DFT results

crystal  space group  theory  result
CuS5SbSr2  Cmc21, no. 36  r2SCAN meta-GGA  electrons per atom (filled shells, Cu 3d) 9.6; band centre from the valence band top (filled shells, Cu 3d) -2.20 eV; electrons per atom (filled shells, Sb 5s) 1.6; band centre from the valence band top (filled shells, Sb 5s) -10.10 eV; electrons per atom (filled shells, Sb 5p) 2.4; electrons per atom (filled shells, S 3p) 4.9
RhRuY4  C2/c, no. 15  r2SCAN meta-GGA  electrons per atom (filled shells, Y 4d) 1.9; band centre from the Fermi level (filled shells, Y 4d) -1.95 eV; electrons per atom (filled shells, Ru 4d) 7.5; band centre from the Fermi level (filled shells, Ru 4d) -2.14 eV; electrons per atom (filled shells, Rh 4d) 8.4; band centre from the Fermi level (filled shells, Rh 4d) -2.59 eV
Ca3Sr3Zn4  Amm2, no. 38  r2SCAN meta-GGA  electrons per atom (filled shells, Zn 3d) 10; band centre from the Fermi level (filled shells, Zn 3d) -7.33 eV
C18H26N2O14S2  P-1, no. 2  r2SCAN+rVV10  electrons per atom (filled shells, C 2p) 2.7; band centre from the valence band top (filled shells, C 2p) -5.18 eV; electrons per atom (filled shells, H 1s) 0.6; band centre from the valence band top (filled shells, H 1s) -6.42 eV; electrons per atom (filled shells, O 2p) 4.8; band centre from the valence band top (filled shells, O 2p) -3.92 eV
BiCsTl2  Pmmn, no. 59  r2SCAN+rVV10  electrons per atom (filled shells, Cs 5p) 5.9; band centre from the Fermi level (filled shells, Cs 5p) -10.13 eV; electrons per atom (filled shells, Tl 6s) 1.7; band centre from the Fermi level (filled shells, Tl 6s) -6.08 eV; electrons per atom (filled shells, Tl 6p) 1.5; electrons per atom (filled shells, Bi 6s) 1.7
Ta2Ni3Rh3  Pmmm  r2SCAN meta-GGA  electrons per atom (filled shells, Ta 5d) 3.9; band centre from the Fermi level (filled shells, Ta 5d) -3.53 eV; electrons per atom (filled shells, Ni 3d) 8.8; band centre from the Fermi level (filled shells, Ni 3d) -1.98 eV; electrons per atom (filled shells, Rh 4d) 8.3; band centre from the Fermi level (filled shells, Rh 4d) -3.22 eV
CoCs2FeSe4  Fddd, no. 70  r2SCAN+rVV10  electrons per atom (filled shells, Cs 5p) 6.0; band centre from the valence band top (filled shells, Cs 5p) -8.53 eV; electrons per atom (filled shells, Co 3d) 7.4; band centre from the valence band top (filled shells, Co 3d) -3.27 eV; electrons per atom (filled shells, Fe 3d) 6.3; band centre from the valence band top (filled shells, Fe 3d) -3.87 eV
CaGa5Pd2  Immm, no. 71  r2SCAN meta-GGA  electrons per atom (filled shells, Pd 4d) 9.3; band centre from the Fermi level (filled shells, Pd 4d) -3.89 eV; electrons per atom (filled shells, Ga 4s) 1.1; band centre from the Fermi level (filled shells, Ga 4s) -6.46 eV; electrons per atom (filled shells, Ga 4p) 2.2; band centre from the Fermi level (filled shells, Ga 4p) -3.62 eV